Task: estimate the HSE06 result for Si at the B position (Si_B) in h-boron nitride (remark: a charge may not be stable; the host's gap may be too narrow; this method missed its lab check).
Answer: charge-state transition level (0/+) referenced to the VBM 3.67 eV, charge-state transition level (0/+) under the CBM 1.85 eV, charge-state transition level (-/0) referenced to the VBM 3.68 eV and charge-state transition level (-/0) under the CBM 1.83 eV
In experiments on BN (h-BN, P63/mmc), the defect level below the conduction band is 1.2 eV (film, for Si, donor, approximate, measured above 700 K, temperature-dependent resistivity). In experiments on BN (hexagonal, P63/mmc), the defect level below the conduction band is 1.2 eV (film, for Si, donor, measured above 700 K, temperature-dependent resistivity).

Q: What does binary-encounter-Bethe (BEB) theory on Hartree-Fock orbitals with an ωB97M-V threshold give for gaseous TiCp2 (name: bis(cyclopentadienyl)titanium) (remark: not checked against measurements; Hartree-Fock's electronic state may differ from DFT's)?
A: The total EI cross section (8 eV) is 1.24 Å², the total EI cross section (10 eV) is 2.90 Å², the total EI cross section (12 eV) is 4.88 Å², the total EI cross section (15 eV) is 7.54 Å², the total EI cross section (20 eV) is 12.8 Å² and the total EI cross section (30 eV) is 20.4 Å².

Task: estimate the PBE0-D3(BJ)//ωB97X-D3(BJ) result for the ionizing collision of an electron with a free ZrOCl molecule producing ZrCl + O⁺ + 2e (remark: not checked against measurements; a ground state's spin is unsure).
Answer: 0 K thermochemical limit for the reaction 21.46 eV

Q: What does RPBE on r2SCAN geometries give for interstitial Ni in Ta4N3 (space group I4/mmm) (an ordered alloy) (remark: not checked against measurements)?
A: The E_sol(Ni) vs. bulk Ni is 2.33 eV.

Q: What does RPBE//rev-vdW-DF2 give for CH₃CHCH₂ adsorbed on the Ru (101̄5) facet (remark: the same calculation in rev-vdW-DF2 missed its lab check)?
A: The E_ads (negative if bound) is -0.93 eV and the formation energy relative to CH₄(g) and H₂(g) is 2.10 eV.

Q: What does transition-state theory on RPBE//r2SCAN+rVV10 give for the etch step (*N)2(*NH)SiF + HCl(g) + NH3(g) → (*N)2SiClF···*NH2 + NH3(g) (HCl adding across the Si-N back bond (to *NH), with NH3 as the proton's relay) on (0001) surface of β-Si₃N₄ terminated by NH₂ (6.0 nm⁻²) and NH (6.0 nm⁻²) (simulation box with 1.50 nm² in-plane area) (remark: r2SCAN+rVV10 missed its lab check on barriers; a higher saddle may lie on the way; the saddle covers only a later part of the step)?
A: The log10 of the first-order rate constant (s⁻¹) for crossing the barrier from the path's starting structure at 25 °C is -36.5, the log10 of the first-order rate constant (s⁻¹) for crossing the barrier from the path's starting structure at 250 °C is -15.5 and the log10 of the first-order rate constant (s⁻¹) for crossing the barrier from the path's starting structure at 600 °C is -4.2.

Task: estimate the scalar-relativistic r2SCAN result for a two-atom system of uncharged Fe and Y in free space (lowest electronic state found, unrestricted calculation).
Answer: ⟨S²⟩ at 1.2 Å 0.75, ⟨S²⟩ at 1.3 Å 0.75, ⟨S²⟩ at 1.4 Å 0.75, ⟨S²⟩ at 1.5 Å 0.75, ⟨S²⟩ at 1.6 Å 0.76 and ⟨S²⟩ at 1.8 Å 1.12

Task: estimate the PBEsol result for the band of the bend of SiH bonded to three Si (4 modes per cell) at the reacting site before the step SiH2Cl2(g) → SiHCl2* + H* (at two neighbouring top atoms (bare Si and bare Si)) on H/Si(111) (H-capped everywhere but the reacting site) (computational cell 1.2 nm² in area) (remark: not checked against measurements).
Answer: IR band intensity per simulation cell (electric field along the surface normal) 0.0 km/mol

Task: estimate the DD-PBE0 on HSE06 geometries result for a vacant O site (Va_O) in alpha-aluminum(III) oxide (charge +1, spin 1/2, about C2 symmetry, nucleus: Al with 5 O at 1.79 to 1.96 Å, 2.94 Å from the atom with the most spin, mean of 2 alike).
Answer: aluminum-27 nuclear quadrupole coupling eQV_zz/h 5.24 MHz and N↑ − N↓ in the atom's Voronoi cell 0.110 electrons

Q: What does RPBE//rev-vdW-DF2 give for AlH₃Cl* → AlH₃* + Cl* on Ir(111) (remark: a bond is so stretched that an adsorbate may be little more than its pieces; the barrier may be far too high, as the path may not begin at the reactant's lowest pose)?
A: The transition-state energy relative to the adsorbed reactant is 1.54 eV.

Q: What does HSE06-D3(BJ)//r2SCAN+rVV10 give for the reaction C-H* + RuO4 → C-(RuO4·H)* at a full inhibitor layer of butylphosphonic acid (bound by BuPO3H2 + OH* → PC4H10O3* + H2O; 0.7 per nm²) on methylated amorphous SiO₂ with 2.8 Si-CH₃/nm² and 1.4 OH/nm² (model of SiOCH) (1.45 nm² of surface per supercell) (remark: not checked against measurements; one patch of a glass that a learned potential made; the slab may have a lower form)?
A: The transition-state energy relative to the separated reactants is 0.78 eV, the activation barrier relative to the adsorbed state is 1.26 eV, the change in transition-state energy due to the inhibitor (inhibited − uninhibited, most favorable site on each) is 0.18 eV and the ΔE, separated reactants → adsorbed products is -1.73 eV.

Task: estimate the transition-state theory on optB88-vdW//r2SCAN+rVV10 (no better than guessing on published processes) result for the initial uptake of MoCl5 after the inhibitor butyl(dimethylamino)dimethylsilane (100 Pa; a layer with a one-molecule gap in each cell wherever it stays) on bare W(110) vs. amorphous Si₃N₄ (4.3 nm⁻² NH₂, 4.3 nm⁻² NH) (precursor partial pressure 10 Pa) (remark: r2SCAN+rVV10 missed its lab check on sticking probabilities; first steps on ideal surfaces, not a film's selectivity; one patch of a glass that a learned potential made; the slab has a lower form; this approach missed its lab check on selectivity; uptake on Si3N4 may be too high; uptake on W(110) is rough).
Answer: log10 uptake rate on W(110) minus log10 uptake rate on Si₃N₄ at 250 °C 0.0, log10 uptake rate on W(110) minus log10 uptake rate on Si₃N₄ at 400 °C 0.0 and log10 uptake rate on W(110) minus log10 uptake rate on Si₃N₄ at 550 °C 0.4

Task: estimate the PBEsol result for Ga₂Hf (space group I4₁/amd) (DFT-r2SCAN optimised crystal structure).
Answer: ρ₀λ product along a (constant mean free path approximation) 15.4 ×10⁻¹⁶ Ω m², ρ₀λ product along c (constant mean free path approximation) 25.7 ×10⁻¹⁶ Ω m² and ρ·λ (constant-MFP model, with ρ taken as 3/Tr σ) 17.8 ×10⁻¹⁶ Ω m²

Task: estimate the HSE06 result for N_O in amorphous In-Ga-Zn-O (In:Ga:Zn = 3:1:2) (3-fold O site, pre-defect bonds to In of 2.03/2.05/2.08 Å) (remark: a learned potential made the glass; not checked against measurements, and a related check on crystals missed; a single hole may be bound too weakly; one site in one model).
Answer: defect correlation energy U_eff 1.51 eV

Task: estimate the PBEsol result for polar o-HfO₂ co-doped on the cation sublattice with Al (6.25%) and Nb (6.25%) (coherently strained (001) film, 0% biaxial, disorder represented by one Hf₂₈Al₂Nb₂O₆₄ quasirandom cell, single ferroelectric domain, 1-axis long, 3-axis parallel to the fluorite-referenced polarization) (remark: not checked against measurements).
Answer: piezoelectric constant e33 -1.45 C m⁻², piezoelectric constant e31 -2.24 C m⁻², piezoelectric constant e32 -1.63 C m⁻², piezoelectric constant e15 -0.39 C m⁻² and piezoelectric constant e24 0.71 C m⁻²

Task: estimate the DD-RSH-CAM result for Ba on Ga's site in ZnInGaO4 (space group R3m) (remark: a lower state may be missing; the carriers may be the host's own; a charge may not be stable; a further charge may be stable; this method missed its lab check).
Answer: upper limit of the stable charge-state range 1 e

Task: estimate the LC-ωPBE-D3(BJ)/SMD//B3LYP-D4 result for the aqueous oxidation of the Si-H bond of SiH(SiH3)2-H (a cluster model of silicon) by H2O2 with H3O⁺ (3 additional explicit water molecules, 1 M preassociated etchant, single-step oxidation) (remark: this method missed its lab check).
Answer: Gibbs free energy barrier at 25 °C (largest rise from the reactants or any preceding minimum) 164.5 kJ/mol and decadic logarithm of the Eyring–Polanyi rate per bond in s⁻¹ at 25 °C with the pre-formed etchant complex at 1 mol dm⁻³ -16.0

Q: What does r²SCAN give for an O atom (neighbours Ga at 1.87 Å (which has 4 O), Zn at 1.90 Å (4 O), Zn at 1.96 Å (4 O), Zn at 1.98 Å (4 O)) in amorphous In-Ga-Zn oxide (In:Ga:Zn = 1:3:2) (defect-free, quenched sample 1) (remark: not checked against measurements; a learned potential made the glass)?
A: The initial-state chemical shift of the O 1s binding energy from its mean in the defect-free film is -0.10 eV.

Q: What does a collision-limit estimate on ωB97M(2)//PBE0-D3(BJ) give for the gas-phase reaction YCl2(OMe) → YCl2 + OMe (remark: not checked against measurements)?
A: The log10 of an upper bound on the high-pressure rate constant in s⁻¹ at 200 °C is -36.3, the log10 of an upper bound on the high-pressure rate constant in s⁻¹ at 300 °C is -26.9 and the log10 of an upper bound on the high-pressure rate constant in s⁻¹ at 400 °C is -20.3.

Task: estimate the ωB97M-V without VV10//ωB97X-D3(BJ) result for gaseous RuH2(PF3)2 (name: dihydridobis(trifluorophosphine)ruthenium).
Answer: dipole moment 2.25 D

Task: estimate the LAK on r2SCAN geometries result for an In atom (neighbours O at 2.06, 2.09, 2.13, 2.23 and 2.26 Å; nearest metal Ga at 3.04 Å; 2.41 Å from the defect) at an O vacancy (charge +1; the missing O was bonded to 3 In and 1 Zn; nearest metals In at 1.9 Å, Zn at 2.2 Å, In at 2.3 Å, In at 2.4 Å and Ga at 3.3 Å) in amorphous In-Ga-Zn oxide (In:Ga:Zn = 2:1:1) (remark: not checked against measurements; a learned potential made the glass; the isotropic part lacks core polarization; this form is never the stable one in HSE06).
Answer: A_iso(¹¹⁵In) 464 MHz, principal ¹¹⁵In hyperfine coupling constant of least magnitude 433 MHz, middle eigenvalue of the In-115 hyperfine matrix (ordered by magnitude) 436 MHz and largest-magnitude eigenvalue of the In-115 hyperfine matrix 522 MHz

Q: What does r²SCAN give for Ga at the In position (Ga_In) in bixbyite diindium trioxide (space group Ia3̄) (In(S₆) site, q = +2) (remark: rough, as an atom is too loosely held to be harmonic)?
A: The on-site force constant of Ga along the softest direction is 7.2 eV/Å², the Ga self-force constant in the principal direction of intermediate stiffness is 22.5 eV/Å² and the on-site force constant of Ga along the stiffest direction is 24.2 eV/Å².

Task: estimate the transition-state theory on HSE06-D3(BJ)//r2SCAN+rVV10 result for the ligand transfer O* + CF4 → O-CF3* + F*, which hands F to a top Zn atom (originally bonded to 3 O) on bare wurtzite ZnO(10-10) (1.34 nm² cell) (remark: not checked against measurements).
Answer: log10 of the rate per vacant site in s⁻¹ for barrier crossing from the gas phase, 1 Torr and 150 °C -25.5, log10 of the rate per vacant site in s⁻¹ for barrier crossing from the gas phase, 1 Torr and 250 °C -20.1, log10 of the rate per vacant site in s⁻¹ for barrier crossing from the gas phase, 1 Torr and 350 °C -16.5, log10 of the rate constant (s⁻¹) from the adsorbed state at 150 °C -17.7, log10 of the rate constant (s⁻¹) from the adsorbed state at 250 °C -12.0 and log10 of the rate constant (s⁻¹) from the adsorbed state at 350 °C -8.2

Task: estimate the LDA result for polar o-ZrO₂ with 25% of the cations replaced by Sn (fully relaxed Zr₂₄Sn₈O₆₄ supercell, one special quasi-random structure).
Answer: mean static relative permittivity at constant strain 24.4, κ along the long axis a (static, fixed strain) 19.8, ε22^S (static) 25.4 and static dielectric constant parallel to the polarization axis c at constant strain 28.1